Compound, Symmetry, System, Method, Voronoi spin population of the atom [electrons]
tetragonal hafnium(IV) silicate (HfSiO4), "I41/amd, tetragonal", "silicon–fluorine complex (Si_Hf–F_O), charge 0, spin 1/2, about C1 symmetry, nucleus: Si with 3 O at 1.70 to 1.75 Å, part of the defect and with the most spin", PBEsol on HSE06 geometries, 0.589